crystal	space group	theory	result
La<sub>2</sub>Ni<sub>4</sub>Al<sub>3</sub>	Cmce, no. 64	r2SCAN	volume 17 Å^3/atom
C<sub>11</sub>H<sub>8</sub>FeN<sub>4</sub>O<sub>7</sub>	P-1, no. 2	r2SCAN+rVV10	depth of the other spin channel's band edge below the valence band maximum 1.01 eV; CBM offset between the two spin channels 0.14 eV
Ni<sub>2</sub>InS<sub>3</sub>	P-3m1, no. 164	r2SCAN	DOS(E<sub>F</sub>) 0.22 per eV per atom
vaterite-type yttrium borate	C2/c, no. 15	r2SCAN	elastic constant C<sub>46</sub> 1.6 GPa
rubidium vanadium(III) diphosphate (RbVP<sub>2</sub>O<sub>7</sub>)	P2<sub>1</sub>/c, no. 14	r2SCAN+U shifted to the HSE06 gap	photon energy hν at the 1 per micron onset of direct absorption 3.27 eV; calculated absorption onset relative to the band gap 0.07 eV; photon energy hν at the 10 per micron onset of direct absorption 5.30 eV; direct-transition absorption coefficient α(589 nm) 0.00 per μm; ideal solar cell efficiency η (thickness L = 0.5 μm, direct absorption) 2.1 %
Rb<sub>2</sub>Y<sub>2</sub>SnO<sub>6</sub>	C2/m, no. 12	r2SCAN	conduction-band effective mass along b 0.44 m0; effective electron mass along a* 0.45 m0; effective mass of electrons along the crystallographic c axis 0.59 m0
V15Rh	Pm-3m	r2SCAN	unscreened Drude plasma frequency ħω_p 6.11 eV; lowest bulk plasmon energy 10.45 eV; plasmonic quality factor −ε<sub>1</sub>/ε<sub>2</sub> at 633 nm 0.02; solar absorptance of an opaque sample 36 %; light transmittance τ<sub>v</sub> of a 10 nm layer 19 %; average interband contribution to Im(ε) in the 800–2500 nm range 30
Ca<sub>2</sub>CrVO<sub>6</sub>	P2<sub>1</sub>/c, no. 14	HSE06	magnitude of the largest Cr magnetic moment within atomic spheres 2.35 μB